DFT results

r²SCAN+rVV10 gives P-4m2 HgCdTe2(001) [zincblende (100)] on Pm-3m SrZrO3(100) a work of separation of 0.503 J/m², a shortest distance across of 2.32 Å and an interface dipole of 1.41 eV. r²SCAN+rVV10 gives V(110) on Ti-ended Ti2SnC(0001) (211 MAX structure) a work of separation of 4.50 J/m², a work of adhesion (at most twice the metal's surface energy) of 4.50 J/m², a contact angle of 57.5 degrees and a spacing of 2.41 Å. As measured, Au on CdSe has a Schottky barrier for electrons of 0.49 eV (300 K). r²SCAN+rVV10 with HSE06 band edges gives cubic Au(111) on cubic CdSe(110) (remark: this method failed a lab check: a barrier's change between two metals on one substrate) an electron barrier of 0.225 eV and a hole barrier of 1.16 eV. r²SCAN+rVV10 with HSE06 band edges gives a tetragonal BaTiO3(100)/tetragonal AlInAs2(100) [zincblende (110)] stack a valence offset (film less substrate) of -2.90 eV and a conduction offset (film less substrate) of -1.01 eV. r²SCAN+rVV10 with HSE06 band edges predicts that a cubic ZnAl2O4(100)/cubic Si(110) stack, lattice match 3 has a valence offset (film less substrate) of -3.71 eV and a conduction offset (film less substrate) of 1.22 eV. a dielectric-dependent hybrid + spin-orbit coupling gives the junction between LaScO3 and KTaO3 on a (001) LaScO3 substrate a hole barrier from the first layer into the second of -0.0615 eV, a calculated first layer's gap of 6.17 eV and a calculated second layer's gap of 3.65 eV. r²SCAN+rVV10 gives the tetragonal ZrH2(101)/hexagonal CdSe(10-10) interface (remark: this method failed a lab check: work of separation) a work of separation of 0.953 J/m². HSE06 with r²SCAN's spin-orbit shift predicts that 1L-LaOBr/1L-WSi2N4 has a calculated lower sheet's gap of 2.73 eV and a calculated upper sheet's gap of 5.54 eV. r²SCAN+rVV10 gives the cubic SiGe(110)/monoclinic Ga2O3(100) interface a work of separation of 0.892 J/m², a shortest distance across of 1.69 Å and an interface dipole of 0.859 eV. r²SCAN+rVV10 with HSE06 band edges predicts that a cubic BAs(111)B/tetragonal HfSiO4(100) stack has a valence offset (film less substrate) of 5.08 eV and a conduction offset (film less substrate) of -0.459 eV. r²SCAN+rVV10 with HSE06 band edges gives a rhombohedral Al2O3(0001)/orthorhombic Sb2Se3(100) stack a valence offset (film less substrate) of -0.903 eV and a conduction offset (film less substrate) of 5.95 eV. r2SCAN gives Mn5Si3-type Y5Si3 a work of adhesion to Cu(001) by r2SCAN of 2.17 J/m². r²SCAN+rVV10 gives the orthorhombic Si2CN4(100)/orthorhombic CaCl2(010) interface a work of separation of 0.619 J/m², a shortest distance across of 2.15 Å and an interface dipole of 0.177 eV. r²SCAN+rVV10 predicts that Cmc21 Si2N2O(010) on P63mc BeO(11-20) has a work of separation of 2.70 J/m², a shortest distance across of 1.64 Å and an interface dipole of 1.08 eV. r²SCAN+rVV10 gives the orthorhombic ScGe2(010)/tetragonal MnIr(110) interface a work of separation of 4.70 J/m², a shortest distance across of 2.58 Å and a contact potential of 0.359 eV. r²SCAN+rVV10 with HSE06 band edges gives cubic Al(100) on cubic Dy2O3(110) (remark: this method failed a lab check: a barrier's change between two metals on one substrate; 4f levels left out) an electron barrier of 1.15 eV and a hole barrier of 4.34 eV. r²SCAN+rVV10 with HSE06 band edges gives orthorhombic Hf3AlN(001) on hexagonal InGaO3(0001) (remark: this method failed a lab check: a barrier's change between two metals on one substrate) an electron barrier of -0.587 eV and a hole barrier of 3.88 eV. r²SCAN with HSE06 band edges gives a film of Zn3Lu on amorphous SiO2 (remark: a learned potential made the glass; doubtful) a hole barrier of 5.61 eV. r²SCAN+rVV10 gives monolayer α-In2Se3 (octahedral In down) on Cd(0001) a unrelaxed work of separation of 0.558 J/m², a spacing of 3.07 Å, a work function of the contact of 3.93 eV and a change of vacuum level on adding the sheet of -0.157 eV. r²SCAN+rVV10 gives the cubic NbN(100)/hexagonal BN(0001) interface a shortest distance across of 2.83 Å and an interface dipole of 0.799 eV. r²SCAN+rVV10 with HSE06 band edges predicts that cubic Cu(110) on orthorhombic Sr2Ta2O7(010) (remark: this method failed a lab check: a barrier's change between two metals on one substrate) has an electron barrier of 0.0726 eV and a hole barrier of 4.28 eV. r²SCAN+rVV10 predicts that the cubic Nb(110)/triclinic HfZrO4(110) [baddeleyite (110)] interface, lattice match 3 (remark: this method failed a lab check: work of separation) has a work of separation of 2.07 J/m². r²SCAN with hybrid band edges gives amorphous Al2Be2O5 on GaN (remark: a learned potential made the glass) a hole barrier of 1.73 eV. r²SCAN+rVV10 gives BiOI on BiOBr a binding energy of 11.1 meV/Å², a spacing of 3.63 Å and an interface dipole of 0.0124 eV.